{"formula": "Pd2Ni2Al", "sg": "I4/mmm, no. 139", "xc": "WC", "magnetic moment [μB/atom]": 0.23}